Computed values

compound; system; functional; remark; result
Mo(110) (clean surface); "surface Mo atom (bonded to 10 Mo, and to F of the adsorbate; level with the adsorbate-free surface's top heavy atom; one of 6 alike) beside reacted XeF2 (split into Xe (on Mo) and 2 × F (on Mo)), coverage 0.89 per nm²"; r2SCAN ΔSCF on r2SCAN+rVV10 geometries; "its lab check passed, but had no case like this; other products may be lower"; "Mo 3d5/2 binding energy (referenced to the Fermi level, calibrated to one measured line) 227.80 eV; Mo 3d5/2 core-level shift with respect to the substrate line -0.10 eV; initial-state contribution to the Mo 3d5/2 core-level shift relative to the substrate peak 0.07 eV; final-state relaxation term in BE(Mo 3d5/2) − BE(substrate Mo 3d5/2) -0.17 eV"
tetragonal (P42/nmc) phase of HfO2 doped with Sr on 6.25% of cation sites, with 3.12% of the O sites vacant for charge compensation; clamped to the polar phase's (111) plane at -2% biaxial strain, in its own lowest orientation, one quasi-random Hf30Sr2O62 cell; DFT (PBEsol); "the same calculation in r2SCAN+rVV10 missed its lab check; the tetragonal cell is distorted, and is tetragonal only on average"; "mean strain-clamped static permittivity, electronic plus ionic 28.9; static permittivity normal to the film at fixed strain, with its fourfold axis at about 55° to the film's normal 29.1; minimum principal static dielectric constant (clamped, constant strain) 25.7; ε_2^S (static, ε_1^S ≤ ε_2^S ≤ ε_3^S, principal values) 29.6; highest principal static relative permittivity at constant strain 31.3"
the reactant complex of the gas-phase ligand exchange MoOCl3 + SiH3N(CH3)2 → MoO(N(CH3)2)Cl2 + SiH3Cl; doublet; r2SCAN-D4//ωB97X-D3(BJ); not checked against measurements; relative enthalpy ΔH at 298 K (isolated reactants taken as zero) -105.1 kJ/mol
C54-TiSi2(001)/Cl (6.8 nm⁻²)/C54-TiSi2(001) junction; listed from the bottom up, close-packed rows parallel, with a the shortest axis and c the longest; DFT (r2SCAN); "this method missed its lab check; an idealized interface; the parted faces rebuild; a lower structure may exist"; separation energy per unit area at the weakest plane 0.43 J/m2
attack by water, facilitated by aqueous H2PO4⁻, that cleaves the Si–N linkage of a Si(NHSiH3)2(OH)-NHSiH3 cluster representing silicon nitride; 3 further explicit waters, etchant at 1 mol/L, associative path; LC-ωPBE-D3(BJ)/SMD//B3LYP-D4; this method missed its lab check; "Gibbs free energy of association of the separated reactants into the reactant complex at 25 °C 15.1 kJ/mol; first transition-state free energy referenced to the reactants at infinite separation (silicon–oxygen bond formation, 25 °C) 74.9 kJ/mol; free-energy difference at 25 °C (first intermediate, an adduct, minus separated reactants) 58.2 kJ/mol; relative Gibbs energy of TS2 (hydrogen transfer, 25 °C, separated reactants as zero) 56.6 kJ/mol; Gibbs free energy of the second intermediate (adduct) relative to the separated reactants at 25 °C 34.3 kJ/mol; relative Gibbs energy of the post-reaction complex (25 °C, separated reactants as zero) -8.6 kJ/mol"
dissociative ionization of gaseous Si(O)H(OH) into SiO(OH) + H⁺ + 2 e⁻ by electron impact; -; CCSD(T)//ωB97X-D3(BJ); not checked against measurements; 0 K thermochemical threshold energy 17.37 eV
clean IrO2(110) surface; etch step CHF3(g) → CHF (on 1 O) + 2 F (each on 1 Ir) (CHF3 breaking its C-F bond), 1.20 nm² cell; r2SCAN+rVV10; a structure isn't fully relaxed; "net Bader charge on the reacting Ir atom at the saddle point 1.89 e; net Bader charge on the reacting O atom at the saddle point -0.88 e; net Bader charge on the reacting C atom at the saddle point 1.64 e; net Bader charge on the reacting F atom at the saddle point -0.63 e"
non-crystalline In–Ga–Zn oxide with [In]:[Ga]:[Zn] = 2:1:1; "O atom (bonded to 1 In and 2 Ga; 1.97 Å from the defect) at interstitial H (charge -1; as a hydroxyl; nearest metals Zn at 2.5 Å, Zn at 2.6 Å, Ga at 2.7 Å, In at 2.8 Å and Ga at 3.0 Å)"; DFT (r2SCAN); "not checked against measurements; a learned potential made the glass; the structure isn't a minimum in HSE06; metals trap two of the electrons, and in HSE06 such forms are almost never as stable as charge +1; includes a lasting rearrangement of the glass; without the cell's charged background, about 0.2 eV higher per unit of positive charge; with the core hole its sign may differ"; "initial-state oxygen 1s core-electron binding energy minus its mean value in the film without defects -0.11 eV; initial-state ΔBE(O 1s) vs. the same atom without the defect -0.02 eV"
InP (F-43m) with Si on 3.12% of the P sites (6.1×10²⁰ cm⁻³); periodic array of neutral dopants, at the undoped r2SCAN+rVV10 lattice, no spin-orbit coupling; HSE06 on r2SCAN geometries; this method missed its lab check; "shift of the absorption edge to higher energy 0.234 eV; optical (conductivity) effective mass of holes 0.494 mₑ; ħω_p 1.31 eV"
AlF on Ir(111); -; rev-vdW-DF2; -; "ΔZPVE on adsorption 0.05 eV; net Bader charge of the adsorbate 1.28 e; ΔΦ_ads at an area of 1.03 nm² per adsorbate 0.33 eV; top harmonic vibrational frequency of the adsorbed species 848 1/cm"
polar orthorhombic (Pca21) HfO2 with Gd on 6.25% of the cation sites, Sc on 6.25% of the cation sites and compensating vacancies on 3.12% of the O sites; stress-free, one quasi-random Hf28Gd2Sc2O62 cell, uniform polarization reversal with the polar and spacer layers swapping roles; DFT-LDA; not checked against measurements; "ferroelectric switching energy barrier 39.3 meV per formula unit; E_reversed − E_initial (dopants fixed in place) 18.0 meV per formula unit; half of the polarisation reversal 2P_s along the c-axis 46.8 μC/cm2"
thermal ALD of Mo3Si on Si-terminated Mo3Si(110) using MoO2Cl2 and then SiH3N(CH3)2; doses: 10 Pa for 2 s then 100 Pa for 10 s, with 5 s purges; a mean-field microkinetic model on RPBE//rev-vdW-DF2 (worse than guessing on published processes); "this model missed its lab check; some by-products' volatility is assumed; saturation is unsure, as dense layers rebuild the surface; no growth of Mo3Si, with solid C favoured; that may be false, as this functional puts deposition too far uphill"; "net growth per cycle (GPC) of Mo at 100 °C 0.00 atoms/nm²; net growth per cycle (GPC) of Si at 100 °C 0.00 atoms/nm²"